Calculated properties

| formula | space group | case | functional | remark | result |
|---|---|---|---|---|---|
| amorphous multicomponent oxide with In, Ga and Zn cations in a mole ratio of 1:1:2 | - | O atom (bonded to 2 Ga and 1 Zn; 1.67 Å from the defect) at interstitial H (charge -1; as a hydroxyl; nearest metals Zn at 2.4 Å, Zn at 2.5 Å, Zn at 2.5 Å, Ga at 2.5 Å and Zn at 2.9 Å) | HSE06 on r²SCAN geometries | such values missed their lab check; a learned potential made the glass; it may ionize in a larger cell; metals trap two of the electrons, and in HSE06 such forms are almost never as stable as charge +1 | oxygen-17 quadrupolar coupling C_Q 4.62 MHz |
| Zn-Zr co-doped wurtzite GaN with 8.33% Zn and 8.33% Zr on the cation sites | - | (0001) film, +2% epitaxial strain, one Ga40Zn4Zr4N48 SQS supercell, single-domain state | r²SCAN+rVV10 | not checked against measurements | elastic stiffness constant C11 298 GPa; elastic stiffness constant C12 112 GPa; elastic stiffness constant C13 99 GPa; elastic stiffness constant C33 299 GPa; elastic stiffness constant C44 89 GPa |
| Al(C2H5)3 adsorbate on Al/Ni-terminated NiAl(110) with a preadsorbed Me-amd density of 3.0 nm⁻² | - | 1.64 nm² cell, Me-amd: N,N'-dimethylacetamidinate | RPBE//rev-vdW-DF2 | the same calculation in rev-vdW-DF2 missed its lab check on clean surfaces | adsorbate binding energy (negative = attractive) 0.35 eV |
| SiH3CH3* → SiH2CH3* + H* on F-precovered, Si-terminated tetragonal WSi2(112) (16.9 F/nm²) | - | supercell area of 1.24 nm² | RPBE//rev-vdW-DF2 | the layer has a lower arrangement that the search missed; the surface itself rearranges; counts from the reactant's rearranged layer; the top may be too high, as its layer is in a higher form than the reactant's; may include a further rebuilding of the surface; it binds differently on the clean surface | difference in gas-referenced transition-state energy between the covered and clean surfaces (covered − clean) 1.95 eV |
| heavily doped GaSb (F-43m) with 1.56% substitution of Sb by Te ([Te] = 2.7×10²⁰ cm⁻³) | - | periodic impurity array (q = 0), undoped r2SCAN+rVV10 latt. params., w/o SOC | r²SCAN | not checked against measurements | energy shift on doping of the lowest component of the split conduction band minimum -0.060 eV; spectral weight of the lowest level formed by splitting of the conduction band edge Ec 89 %; change in energy on doping of the second-lowest level arising from the conduction band edge splitting 0.114 eV; Bloch spectral weight of the next-to-lowest level of the split CB edge 9 % |
| V_OH defect (one H inside an O vacancy) in a-In-W-Zn-O with In:W:Zn = 3:1:2 | - | charge: 0, H–W bond: 1.91 Å, H–In bond: 1.97 Å, nearest O to H: 2.50 Å | r²SCAN | a learned potential made the glass | QB(H) -0.52 e |
| the reaction SiHCl2* → SiHCl* + Cl* on Si/Ti-terminated Ti5Si3(0001) | - | - | harmonic transition-state theory on optB88-vdW//rev-vdW-DF2 | the same calculation in rev-vdW-DF2 missed its lab check on barriers; the program warned about an electronic state; no saddle was found on the path | log10 of the rate constant of the forward reaction in s⁻¹ at 200 °C 10.2; log10 of the rate constant of the forward reaction in s⁻¹ at 300 °C 10.9; log10 of the rate constant of the forward reaction in s⁻¹ at 400 °C 11.5; base-10 logarithm of the per-site reverse rate constant in s⁻¹ at 300 °C and unit coverages -0.4 |
| the aqueous cleavage of the Si-C bond of SiF3-C≡CH (a cluster model of a low-k film, as made or after a plasma) by acid hydrolysis with H3O⁺ | - | 3 further explicit waters, etchant at 1 mol/L, an alternative to the lowest path found, associative path | LC-ωPBE-D3(BJ)/SMD//B3LYP-D4 | this method missed its lab check; probably too high, as the hydronium must stay beside the bond | overall free-energy barrier ΔG‡ (25 °C, largest climb from the reactants or any earlier minimum) 130.5 kJ/mol |
| GaN(10-10), with one NH2 on each top Ga and one H on each top N | - | reaction N-GaMe2* + N → N-GaMe(CH2)* + NH (hydrogen abstraction by a radical; following N-H* + GaMe3 → N-GaMe2* + CH4; the grafted Ga is bonded to one N and one NH2 of the surface), 0.99 nm² cell | r²SCAN+rVV10 | - | TS bond length of the new N-H bond 1.18 Å; TS bond length of the scissile C-H bond 1.48 Å; TS imaginary frequency (lower bound) 1006 cm⁻¹ |
| AlN | - | Mg_Al-Zn_Al, charge 0, spin 1, about Cs symmetry, nucleus: N with 2 Al at 1.88 Å, 1 Mg at 2.06 Å and 1 Zn at 2.06 Å, with the most spin | HSE06 | - | ¹⁴N isotropic hyperfine coupling constant 7.58 MHz; dipolar hyperfine coupling T of ¹⁴N (A∥ = A_iso + 2T) 13.8 MHz; ¹⁴N nuclear quadrupole coupling constant 5.44 MHz; electric field gradient asymmetry parameter 0.01; Voronoi spin population of the atom 0.654 electrons; Ns↑ − Ns↓ in the atom's PAW sphere 0.014 electrons |
| gaseous ZnMe2(PMe3) | - | name: dimethyl(trimethylphosphine)zinc | G0W0@ωB97X-D3(BJ)//ωB97X-D3(BJ) | not checked against measurements | binding energy of the occupied level numbered 14 from the HOMO, degenerate sets counted once 18.2 eV; binding energy of the occupied level numbered 15 from the HOMO, degenerate sets counted once 20.8 eV; binding energy of the occupied level numbered 16 from the HOMO, degenerate sets counted once 23.0 eV; binding energy of the occupied level numbered 17 from the HOMO, degenerate sets counted once 24.7 eV |
| [Sn(H2PO4)2(H2O)]⁰(aq) | - | distorted trigonal pyramidal, singlet, ligand bound by 2 phosphoryl O, protonated at phosphoryl O ×4; ligand, in any protonation state: phosphate | B3LYP-D4/C-PCM with no outer waters | - | largest harmonic vibrational wave number ν̃ 3774 cm⁻¹ |
| perovskite-type CaTiO3 in which neodymium replaces 4 of the calcium atoms and aluminum replaces 4 of the titanium atoms in 8 formula units | - | stress-free P1 structure, one SQS configuration, axes of the pseudocubic cell with a ≤ b ≤ c | r²SCAN+rVV10 | not checked against measurements; the perovskite cell's tilts and polarity may come from its cation order; the cell is polar, so this may be a frozen ferroelectric's response; includes local shifts around the defects | ionic polarization P_ion (nominal charges) 2.0 μC cm⁻² |
| gas-phase conversion of TiI4 to Ti(PH2)I3 via protonolysis by PH3 with release of HI | - | - | CCSD(T)//ωB97X-D3(BJ) | the same calculation in ωB97M-V missed its lab check on transition metals' reaction enthalpies | ΔrH(298 K) 119.6 kJ/mol |
| amorphous multicomponent oxide with In, Ga and Zn cations in a mole ratio of 1:3:6 | - | Zn atom (bonded to 4 O; 2.70 Å from the defect) at interstitial H (charge -1; as a hydroxyl; nearest metals Zn at 2.3 Å, Zn at 2.3 Å, Zn at 2.6 Å, Zn at 2.7 Å and In at 2.8 Å) | r²SCAN | such values missed their lab check; a learned potential made the glass; metals trap two of the electrons, and in HSE06 such forms are almost never as stable as charge +1 | ⁶⁷Zn quadrupole coupling constant (C_Q) -18.7 MHz; quadrupolar asymmetry parameter ηQ 0.89 |
| gaseous ZnHF | - | name: fluorohydridozinc | binary-encounter-Bethe (BEB) theory on G0W0 levels//ωB97X-D3(BJ) | not checked against measurements | electron-impact TICS at 15 eV 0.309 Å²; electron-impact TICS at 20 eV 1.16 Å²; electron-impact TICS at 30 eV 2.56 Å²; electron-impact TICS at 50 eV 3.92 Å²; electron-impact TICS at 70 eV 4.45 Å²; electron-impact TICS at 100 eV 4.67 Å² |
| amorphous In-Zn-O with In:Zn = 1:3 | - | Zn atom (neighbours O at 1.99, 2.03, 2.03 and 2.06 Å; nearest metal Zn at 2.78 Å; 2.34 Å from the defect) at interstitial H (charge +1; as a hydroxyl; nearest metals Zn at 2.3 Å, Zn at 2.4 Å, Zn at 2.5 Å, Zn at 2.8 Å and In at 3.3 Å) | HSE06 ΔSCF on r²SCAN geometries | not checked against measurements; a learned potential made the glass; includes a lasting rearrangement of the glass; without the cell's charged background, about 0.2 eV higher per unit of positive charge | ΔEB(Zn 2p) with respect to the pristine-film Zn average 0.33 eV |
| Sc/H co-substituted polar orthorhombic ZrO2, Sc at 3.12% of the cation sublattice and H at 1.56% of the anion sublattice | - | mechanically free, single Zr31ScO63H SQS, monodomain, long axis as 1, polarization as 3, sign of P taken from the fluorite reference | HSE06 | not checked against measurements | d33 piezoelectric coefficient -1.5 pm/V; d31 piezoelectric coefficient -4.1 pm/V; d32 piezoelectric coefficient -2.5 pm/V; d15 piezoelectric coefficient -3.9 pm/V; d24 piezoelectric coefficient 6.9 pm/V; effective thin-film piezoelectric constant d33,f, clamped in plane, along c -3.32 pm/V |
| clean p(2×2)-reconstructed Ge(100) surface with asymmetric dimers | - | band of the C-C stretch of CH3 bonded to C (mixed with the N-C stretch of CH3 bonded to N; the 2nd highest in wavenumber of 3 such; 2 modes per cell) at the reacting site after the step Hf(NEtMe)4 → Hf(NEtMe)3* + NEtMe*, 1.3 nm² surface cell | PBEsol | another conformer than in r2SCAN+rVV10; the product may have lower forms | mean harmonic wavenumber weighted by IR intensity 1034 cm⁻¹ |
| Nb_3 on Ru(0001) with 1 ML of H in fcc hollows | - | lowest-energy geometry found, no chemical reaction with the support | PBEsol | the same calculation in r2SCAN+rVV10 missed its lab check; rests on an intact structure that is metastable against reacting with the surface; the program warned about an electronic state | mean adsorption energy per atom relative to free atoms (positive = exothermic) 6.10 eV |
| rutile SnO2 | P4_2/mnm | vanadium atom occupying a Sn lattice site, charge 0, spin 1/2, about D2h symmetry, nucleus: Sn with 6 O at 2.05 to 2.08 Å, 3.17 Å from the atom with the most spin, mean of 2 alike | PBEsol on HSE06 geometries | the isotropic part lacks core polarization | ¹¹⁹Sn isotropic hyperfine parameter -1355 MHz; anisotropic part (A∥ − a)/2 of the ¹¹⁹Sn hyperfine interaction -6.45 MHz |
| amorphous Ga-Zn-O with Ga:Zn = 1:2 | - | Zn atom (neighbours O at 1.92, 1.96 and 2.31 Å; H at 1.62 Å; nearest metal Zn at 2.92 Å; 1.62 Å from the defect) at an O vacancy holding one H (charge -1; as H on metal; the missing O was bonded to 4 Zn; nearest metals Zn at 1.8 Å, Zn at 1.8 Å, Zn at 2.0 Å, Zn at 2.2 Å and Ga at 3.1 Å) | HSE06 on r²SCAN geometries | such values missed their lab check; a learned potential made the glass; it may ionize in a larger cell; metals trap two of the electrons, and in HSE06 such forms are almost never as stable as charge +1 | ⁶⁷Zn quadrupole coupling constant (C_Q) 37.0 MHz; quadrupolar asymmetry parameter ηQ 0.66 |
| CH3CH(CH3)CH3 adsorbed on Al-terminated D023-ZrAl3(110) | - | - | RPBE//rev-vdW-DF2 | the same calculation in rev-vdW-DF2 missed its lab check | adsorbate binding energy (negative = attractive) 0.14 eV; formation energy relative to CH4(g) and H2(g) 2.51 eV |
| gas-phase abstraction pathway from SiH(CH3)3 + Br to Si(CH3)3 + HBr | - | - | PW6B95-D3(BJ)//ωB97X-D3(BJ) | - | ΔrH(298 K) 27.3 kJ/mol |
| amorphous multicomponent oxide with In, Ga and Zn cations in a mole ratio of 2:1:3 | - | O atom (bonded to 3 In at 2.08 to 2.14 Å), no defects, quench #4 | r²SCAN | such values missed their lab check; a learned potential made the glass | oxygen-17 quadrupolar coupling C_Q 5.34 MHz; quadrupolar asymmetry parameter ηQ 0.62 |
| HfN | Fm-3m | unsupported 0.64-nm-thick nanosheet with (110) faces, made, number of atomic layers N = 4 | PBEsol + non-self-consistent spin-orbit coupling on rescaled r²SCAN geometries | functionals differ widely on its moments; run without spin, though it may be magnetic | Fermi-level DOS per atom 0.458 states/(eV atom) |
| the gas-phase protolysis SiCl(CH3)3 + CH3SH → Si(CH3)3(SCH3) + HCl | - | - | CCSD(T)//ωB97X-D3(BJ) | the same calculation in ωB97M-V missed its lab check on activation energies | activation enthalpy at 298 K relative to the separated reactants on the singlet surface 142.9 kJ/mol |
| (101)-oriented alpha-cristobalite SiO2 with 4.9 Q3 Si-OH surface sites per nm² | - | band of the bend of OH bonded to Ru and Si (mixed with the Si-O stretch of O bonded to Ru and Si; one mode per cell) at the reacting site after the step O-Ru(EtCp)* + N2H4 → O-Ru(NHNH2)* + EtCpH (earlier: Ru(EtCp)(dmpd) binds at O-H and loses dmpd as Hdmpd; dmpd = 2,4-dimethylpentadienyl), 1.6 nm² surface cell | r²SCAN+rVV10 | not checked against measurements; the product may have lower forms | infrared band strength per cell for out-of-plane polarisation 150 km/mol |
| tetragonal GeO2 | - | Fe_Ge defect, charge 0, spin 1, about D2h symmetry, nucleus: Ge with 6 O at 1.87 to 1.91 Å, 2.86 Å from the atom with the most spin, mean of 2 alike | HSE06 | - | ⁷³Ge quadrupolar coupling constant 20.1 MHz; electric field gradient asymmetry parameter 0.79; Voronoi spin population of the atom -0.001 electrons; Ns↑ − Ns↓ in the atom's PAW sphere -0.001 electrons; spin-up minus spin-down p occupation in the atom's PAW sphere -0.001 electrons |
| N adatom on the mixed Al/Ru-terminated RuAl(110) surface | - | lowest-energy site at a coverage of 1.3 N/nm² | rev-vdW-DF2 | - | greatest distance moved by a host atom 0.17 Å; elastic strain energy stored in the host lattice 0.19 eV |
| HfO2 | Pca2_1 | La_Hf defect, N↑ − N↓ equivalent to 1 μB at q = 0 and 0 μB at q = -1 | HSE06 | the same atoms are lower as another defect; from an extrapolated curve; such barriers missed their lab check, and real ones can be far lower | electron capture barrier Eb (classical, CCD, initial charge state q = 0) 1.77 eV; ΔEb for hole capture, q = -1 (classical, from potential energy curves along the configuration coordinate) 0.03 eV; Eb (Marcus), hole capture, q = -1 0.06 eV |
| 6-fold site of α-AlF3(01-12) | - | reaction AlBr3* → Al vacancy + AlBr3(g) at a top Al atom (originally bonded to 6 F), 1.92 nm² supercell | RPBE//r²SCAN+rVV10 | not checked against measurements; a state may be metastable | E_des(etch product) 0.69 eV |